ferroelectric o-phase (Pca21) HfO2 (111) layer between two grounded Ru (0001) contacts, 6 cation planes thick, hcp Ru strained to fit the film, abrupt single-domain model, polarization counted from cubic fluorite, with 1/2 O added and 1/2 H added for each outermost cation at its top interface by r2SCAN+rVV10 (remark: not checked against measurements; such voltages were far off in lab checks, mostly with the wrong sign) -> (φn^top − φn^bottom)/e at zero displacement field 0.22 V
polar o-phase (Pca21) Hf0.5Zr0.5O2 (111) layer between two grounded Pt (111) contacts, 6 cation planes thick, ordered alloy, fcc Pt strained to fit the film, abrupt single-domain model, polarization counted from cubic fluorite, with Al in place of all the outermost cations and 1/2 O removed for each outermost cation at its top interface by RPBE on r2SCAN+rVV10 geometries (remark: not checked against measurements; an electrode reconstructed; such voltages were far off in lab checks, mostly with the wrong sign) -> (φn^top − φn^bottom)/e at zero displacement field 0.24 V
(001)-oriented polar orthorhombic Hf0.5Zr0.5O2 (space group Pca2_1) between short-circuited nitrogen-terminated TiN(111) electrodes, 8 cation planes thick, ordered alloy, rock-salt TiN strained to fit the film, abrupt single-domain model, polarization counted from cubic fluorite, with 1/2 O removed for each outermost cation at its top interface by LDA on r2SCAN+rVV10 geometries (remark: not checked against measurements; an electrode reconstructed; such voltages were far off in lab checks, mostly with the wrong sign) -> (φn^top − φn^bottom)/e at zero displacement field -0.65 V
ferroelectric o-phase (Pca21) Hf0.5Zr0.5O2 (111) layer between two grounded Ru (0001) contacts, 6 cation planes thick, ordered alloy, hcp Ru strained to fit the film, abrupt single-domain model, polarization counted from cubic fluorite, with Nb in place of the metal of the electrode's first plane at its top interface by RPBE on r2SCAN+rVV10 geometries (remark: not checked against measurements; such voltages were far off in lab checks, mostly with the wrong sign) -> (φn^top − φn^bottom)/e at zero displacement field -0.66 V
(0001)-oriented wurtzite Al0.67Sc0.33N between shorted (110)-oriented molybdenum electrodes, 8 cation planes thick, ordered alloy with zigzag chains of the rarer cation, bcc Mo strained to fit the film, abrupt single-domain model, with Ru in place of the metal of the electrode's first plane at its top interface by TASK on r2SCAN+rVV10 geometries (remark: not checked against measurements; an electrode reconstructed; such voltages were far off in lab checks, mostly with the wrong sign) -> (φn^top − φn^bottom)/e at zero displacement field 0.28 V
a shorted capacitor of polar (Pca21) ZrO2 (111) between Ru(0001) electrodes, 6 cation planes thick, hcp Ru strained to fit the film, abrupt single-domain model, polarization counted from cubic fluorite, with 1/2 F added for each outermost cation at its top interface by RPBE on r2SCAN+rVV10 geometries (remark: not checked against measurements; rough, as the potential in the film isn't linear; such voltages were far off in lab checks, mostly with the wrong sign) -> (φn^top − φn^bottom)/e at zero displacement field -0.03 V
a shorted capacitor of wurtzite AlN (0001) between Pt(111) electrodes, 8 cation planes thick, fcc Pt strained to fit the film, abrupt single-domain model, with 1/3 N removed for each outermost cation at its top interface by r2SCAN+rVV10 (remark: not checked against measurements; an electrode reconstructed; such voltages were far off in lab checks, mostly with the wrong sign) -> (φn^top − φn^bottom)/e at zero displacement field -1.30 V